First-principles data

Compound; Space group; System; Theory; Remark; ΔEf [eV]
intermetallic ScAg2Al; Fm-3m; neutral Sc monovacancy, 32-atom simulation cell, with respect to the elemental phases; PBEsol; -; 1.7
Al4SnO8 (aluminum tin oxide); C2/m; neutral Al monovacancy (4-fold site), 26-atom simulation cell, with respect to the elemental phases; revPBE; doubtful: it includes the strain energy of another functional's geometry; 11.7